DFT results

hydroxylated α-Al2O3(0001), with 15.3 bridging OH per nm², surface O atom (bonded to 2 Al, and to Ga of the adsorbate; accepting an H bond from O; level with the adsorbate-free surface's top heavy atom) beside the adsorbed product of the step O-H* + GaEt3 → O-GaEt2* + C2H6, coverage 0.73 per nm² by r2SCAN+rVV10 (remark: the product may have lower forms) → shortest bond length O-Al 1.77 Å, longest bond length O-Al 1.88 Å, bond length O-Ga (to the adsorbate) 1.85 Å, hydrogen-bond length from H to its acceptor (accepted from O) 2.16 Å